Simulation summary

When TaTi2C3 in No. 164 is calculated with HISS, the density of states within about 0.4 eV of the Fermi level is 0.177 states/eV per atom.
When AuZn4Ga in No. 123 is calculated with DFT-PBEsol, the density of states within about 0.4 eV of the Fermi level is 0.228 states/eV per atom.